Calculated properties

Crystal; Case; Method; Remark; Total electron-impact ionization cross section at 70 eV [Å²]; Total electron-impact ionization cross section at 100 eV [Å²]; Total electron-impact ionization cross section at 200 eV [Å²]; Total electron-impact ionization cross section at 500 eV [Å²]; Total electron-impact ionization cross section at 1000 eV [Å²]
gaseous TiOBr; name: bromooxotitanium; binary-encounter-Bethe (BEB) theory on G0W0 levels//ωB97X-D3(BJ); not checked against measurements; 10.0; 9.72; 7.75; 4.60; 2.80
gaseous InCl(OH2); name: aquachloroindium; binary-encounter-Bethe (BEB) theory on G0W0 levels//ωB97X-D3(BJ); not checked against measurements; 10.8; 10.5; 8.53; 5.17; 3.19